Computed values

- Ni9 Si1 V2 (P4/mmm): r2SCAN meta-GGA mean Bader effective charge Q$_{B}$ of V 1.15 e, mean Bader effective charge Q$_{B}$ of Ni -0.30 e, mean Bader effective charge Q$_{B}$ of Si 0.35 e
- Ca3 In1 N3 (Cmcm): r2SCAN meta-GGA average electron effective mass 0.27 m_e
- FePt2Au (P4/mmm): r2SCAN meta-GGA E$_{f}$ -0.20 eV/atom
- Co2 Pd1 Zr5 (I4/mcm): r2SCAN meta-GGA orbital-resolved DOS at E$_{F}$ for Zr 4d (eV⁻¹ per Zr atom) 0.79, orbital-resolved DOS at E$_{F}$ for Co 3d (eV⁻¹ per Co atom) 0.57, orbital-resolved DOS at E$_{F}$ for Pd 4d (eV⁻¹ per Pd atom) 0.16
- Cs2PbGeBr6 (Fm-3m): r2SCAN+rVV10 frequency of the uppermost Br NQR line 90.5 MHz
- Cl6 Cs1 Mn1 Pu1 (P312): r2SCAN+U E$_{f}$ -2.15 eV/atom
- YSc2Te (Cmcm): r2SCAN+rVV10 5p orbital population per Te atom (occupied states) 4.4, centre of gravity of the occupied Te 5p states with respect to the Fermi energy -4.67 eV
- Ca$_{2}$V(HPO$_{4}$)$_{2}$(PO$_{4}$)·H$_{2}$O (C2/c): r2SCAN+U N$_{v}$ at 300 K 9.2e+20 cm^-3, energy offset ΔE to the next same-spin valence band 0.00 eV, energy separation between the spin-up and spin-down valence-band maxima 1.46 eV
- C1 Ho1 Ru2 Si1 (Cmcm): r2SCAN meta-GGA mean Bader effective charge Q$_{B}$ of Ho 1.78 e, mean Bader effective charge Q$_{B}$ of Ru -0.42 e, mean Bader effective charge Q$_{B}$ of Si 0.23 e, mean Bader effective charge Q$_{B}$ of C -1.17 e
- Ba1 P2 (Pc): r2SCAN+rVV10 electron effective mass along c 0.36 m_e, electron effective mass m$_{e}$* along the b direction 0.57 m_e, electron effective mass m* parallel to the reciprocal axis a* 1.1 m_e
- HfZrTiIr (Imm2): r2SCAN meta-GGA shear modulus G 61.9 GPa, modulus of elasticity in tension 162 GPa, negative ratio of transverse to axial strain 0.31, ρ$_{calc}$ 11.5 g/cm3, K 141 GPa, universal anisotropy 0.32
- Mo1 O6 Sr2 U1 (P2$_{1}$/c): HSE06 hybrid DFT calculated minimum direct band gap 2.60 eV
- Ge3 Ho1 Ni5 (Pnma): r2SCAN meta-GGA 4p orbital population per Ge atom (occupied states) 3.1, centre of gravity of the occupied Ge 4p states with respect to the Fermi energy -4.06 eV
- Ac6MgGe2S14 (P3): r2SCAN+rVV10 3p orbital population per S atom (occupied states) 4.7, S 3p-band center vs. VBM (occupied states) -1.90 eV
- S2 Se2 Si1 Sr2 (P2$_{1}$/m): r2SCAN+rVV10 average electron effective mass 0.66 m_e
- Au1 S4 Zr2 (Fd$\bar{3}$m): r2SCAN meta-GGA zz component of the Au electric-field-gradient tensor in its principal axis system 0.00 ×10²¹ V/m², zz component of the Zr electric-field-gradient tensor in its principal axis system 0.56 ×10²¹ V/m², η$_{Q}$(Zr) 0.00, modulus of the zirconium nuclear quadrupole coupling e²Qq/h 2.37 MHz, frequency of the uppermost Zr NQR line 0.711 MHz, zz component of the S electric-field-gradient tensor in its principal axis system 4.68 ×10²¹ V/m²